Simulation summary

Compound & System & Functional & Remark & Result \\
\hline
a-HfO$_{2}$ with an OH site density of 6.7 sites/nm² & reaction GaCl3 → GaCl2* + Cl* at a full inhibitor layer of aniline (bound by aniline + OH* → C6H6N* + H2O; 4.2 per nm²), less one molecule per cell,, 1.19 nm² supercell, gas pressure 10 Pa & transition-state theory on ωB97M-V//r²SCAN+rVV10 & not checked against measurements; one patch of a glass that a learned potential made; with estimated vibrations & common logarithm of the forward reaction rate coefficient (per second, from the adsorbed state) at 250 °C 9.4 \\
bare TiN(100) surface & reaction [C3H5O]* + Ru(tmm)(CO)3 → [C3H5O]Ru(tmm)(CO)2* + CO (Ru(tmm)(CO)3 = tricarbonyl(trimethylenemethane)ruthenium) at a full inhibitor layer of acetone (bound by acetone → C3H5O* + ½ H2; 3.4 per nm²), 1.78 nm² surface unit cell & optB88-vdW//r²SCAN+rVV10 & not checked against measurements; a higher saddle may lie on the way; from a constrained structure, not a true saddle; the constraint may raise the top; the true top may be higher & E$_{TS}$ relative to the separated reactants 2.12 eV \\